DFT results

## Ti2TeSe6 (C2/m), valence-band holes
HSE06 + spin-orbit coupling results
highest power factor over relaxation time (300 K): 3.8 ×10¹⁰ W/(m K² s)
highest power factor over relaxation time (600 K): 11 ×10¹⁰ W/(m K² s)
highest power factor over relaxation time (900 K): 21 ×10¹⁰ W/(m K² s)

## ScTaIr2Sb2 (Pmn21), electrons
HSE06 + spin-orbit coupling results
highest power factor over relaxation time (with a coefficient of at least 100 microvolt per K, 300 K): 3.3 ×10¹⁰ W/(m K² s)

## LaAl3O6 (C2/c), valence-band holes
HSE06 + spin-orbit coupling results
highest power factor over relaxation time (300 K): 8.6 ×10¹⁰ W/(m K² s)
highest power factor over relaxation time (600 K): 13 ×10¹⁰ W/(m K² s)
highest power factor over relaxation time (900 K): 15 ×10¹⁰ W/(m K² s)

## Cu2MgGeSe4 (I-42m), electrons in the conduction band
r2SCAN + spin-orbit coupling results
remark: The undoped crystal's own electrons and holes change the coefficient by 10 μV/K or more up to 10¹⁸ per cm³ at 600 K and up to 10¹⁹ at 900 K, and the second set's often at heavier doping and lower temperature too. Those values hang on the gap, and on giving electrons and holes the same relaxation time. r2SCAN usually makes a gap too narrow. HSE06 gives these bands a gap of 1.15 eV
highest power factor over relaxation time (300 K): 3.9 ×10¹⁰ W/(m K² s)
highest power factor over relaxation time (600 K): 13 ×10¹⁰ W/(m K² s)
highest power factor over relaxation time (900 K): 23 ×10¹⁰ W/(m K² s)